Simulation summary

We ran r²SCAN with hybrid band edges on an Al2Mg2O5 gate dielectric on GaN (remark: a learned potential made the glass; this method failed a lab check: barrier for electrons) and found that its electron barrier from GaN into Al2Mg2O5 is 1.88 eV.
When tetragonal BaWO4(001) covered by cubic Al(100) is calculated with r²SCAN+rVV10 with HSE06 band edges (remark: this method failed a lab check: a barrier's change between two metals on one substrate), the electron Schottky barrier is 0.794 eV and the hole Schottky barrier is 5.42 eV.
We ran r²SCAN with HSE06 band edges on CoSi2 on GaP(110) (remark: this method failed a lab check: a barrier's change between two contacts on one III–V crystal; this method failed a lab check: a barrier's change between two nitrides or other such compounds on Si or Ge) and found that its electron Schottky barrier is 1.33 eV and its hole Schottky barrier is 0.902 eV.
We ran r²SCAN+rVV10 with HSE06 band edges on orthorhombic La2TiO5(100) covered by cubic Ta(110) (remark: this method failed a lab check: a barrier's change between two metals on one substrate) and found that its electron Schottky barrier is 1.09 eV and its hole Schottky barrier is 4.00 eV.
When P4/nmm ZrS(001) on C2/c Y2MoO6(100) is calculated with r²SCAN+rVV10 with HSE06 band edges (remark: this method failed a lab check: a barrier's change between two metals on one substrate), the electron Schottky barrier is 0.322 eV and the hole Schottky barrier is 3.01 eV.
When cubic ZnSe(111)A covered by hexagonal Ti2AlN(0001) is calculated with r²SCAN+rVV10 with HSE06 band edges (remark: this method failed a lab check: a barrier's change between two metals on one substrate), the electron Schottky barrier is 0.148 eV and the hole Schottky barrier is 2.19 eV.
When HfO2(110) (Pca2_1) covered by cubic Nb(110), coincidence cell 3 is calculated with r²SCAN+rVV10 with HSE06 band edges (remark: this method failed a lab check: a barrier's change between two metals on one substrate), the electron Schottky barrier is 1.73 eV and the hole Schottky barrier is 4.31 eV.
When tetragonal Cu2CdGeSe4(001) covered by cubic Ta(110) is calculated with r²SCAN+rVV10 with HSE06 band edges (remark: this method failed a lab check: a barrier's change between two metals on one substrate), the electron Schottky barrier is 0.161 eV and the hole Schottky barrier is 0.667 eV.
We ran r²SCAN with HSE06 band edges on the ZnTe(110)/Tm interface (remark: this method failed a lab check: a barrier's change between two contacts on one III–V crystal; this method failed a lab check: a barrier's change between two nitrides or other such compounds on Si or Ge; 4f levels left out) and found that its electron Schottky barrier is 0.696 eV and its hole Schottky barrier is 1.26 eV.
We ran r²SCAN+rVV10 with HSE06 band edges on cubic Ca2Nb2O7(110) covered by W(110) (Im-3m) (remark: this method failed a lab check: a barrier's change between two metals on one substrate) and found that its electron Schottky barrier is 0.425 eV and its hole Schottky barrier is 2.50 eV.
We ran r²SCAN+rVV10 with HSE06 band edges on monoclinic ScAl3N4(010) [wurtzite (11-20)] covered by cubic TmAu(110) (remark: this method failed a lab check: a barrier's change between two metals on one substrate; 4f levels left out) and found that its electron Schottky barrier is 2.27 eV and its hole Schottky barrier is 2.77 eV.
We ran r²SCAN+rVV10 with HSE06 band edges on rhombohedral Ba2PCl(10-14) covered by cubic Au(100) (remark: this method failed a lab check: a barrier's change between two metals on one substrate) and found that its electron Schottky barrier is 0.577 eV and its hole Schottky barrier is 1.24 eV.
We ran r²SCAN+rVV10 with HSE06 band edges on I4/mmm Pt2Si(112) on F-43m YPtSb(110) (remark: this method failed a lab check: a barrier's change between two metals on one substrate) and found that its electron Schottky barrier is 0.681 eV and its hole Schottky barrier is -0.0384 eV.
When orthorhombic ZnO2H2(001) covered by tetragonal TiAl3(101) is calculated with r²SCAN+rVV10 with HSE06 band edges (remark: this method failed a lab check: a barrier's change between two metals on one substrate), the electron Schottky barrier is 0.942 eV and the hole Schottky barrier is 3.98 eV.
We ran r²SCAN+rVV10 with HSE06 band edges on hexagonal PbI2(0001) [4H polytype] covered by cubic ZrC(100) (remark: this method failed a lab check: a barrier's change between two metals on one substrate) and found that its electron Schottky barrier is -0.322 eV and its hole Schottky barrier is 2.52 eV.
We ran r²SCAN+rVV10 with HSE06 band edges on rhombohedral MgCN2(01-12) covered by cubic LuRh2(100) (remark: this method failed a lab check: a barrier's change between two metals on one substrate) and found that its electron Schottky barrier is 2.44 eV and its hole Schottky barrier is 2.59 eV.
When cubic BaO(100) covered by cubic Ag(100) is calculated with r²SCAN+rVV10 with HSE06 band edges (remark: this method failed a lab check: a barrier's change between two metals on one substrate), the electron Schottky barrier is 1.45 eV and the hole Schottky barrier is 1.77 eV.
We ran r²SCAN+rVV10 with HSE06 band edges on trigonal CaZn2P2(0001) covered by monoclinic TaAs2(100) (remark: this method failed a lab check: a barrier's change between two metals on one substrate) and found that its electron Schottky barrier is 0.883 eV and its hole Schottky barrier is 0.613 eV.
We ran r²SCAN+rVV10 with HSE06 band edges on trigonal BaMg2Sb2(0001) covered by orthorhombic NiGe(011) (remark: this method failed a lab check: a barrier's change between two metals on one substrate) and found that its electron Schottky barrier is 0.506 eV and its hole Schottky barrier is 0.660 eV.
When orthorhombic Si2N2O(010) covered by hexagonal Co(10-11) is calculated with r²SCAN+rVV10 with HSE06 band edges (remark: this method failed a lab check: a barrier's change between two metals on one substrate), the electron Schottky barrier is 4.05 eV and the hole Schottky barrier is 2.60 eV.
When rhombohedral Ba3V2O8(0001) covered by hexagonal Ho(0001) is calculated with r²SCAN+rVV10 with HSE06 band edges (remark: this method failed a lab check: a barrier's change between two metals on one substrate; 4f levels left out), the electron Schottky barrier is 0.485 eV and the hole Schottky barrier is 4.86 eV.
When orthorhombic GeF2(101) covered by tetragonal CoPt(101) is calculated with r²SCAN+rVV10 with HSE06 band edges (remark: this method failed a lab check: a barrier's change between two metals on one substrate), the electron Schottky barrier is 2.33 eV and the hole Schottky barrier is 2.81 eV.
We ran r²SCAN with HSE06 band edges on Sc3Si5 on Si(001) and found that its electron Schottky barrier is 0.0431 eV and its hole Schottky barrier is 1.08 eV.
We ran r²SCAN+rVV10 with HSE06 band edges on tetragonal CaO2(001) covered by cubic AuZn(110) (remark: this method failed a lab check: a barrier's change between two metals on one substrate) and found that its electron Schottky barrier is 2.70 eV and its hole Schottky barrier is 2.41 eV.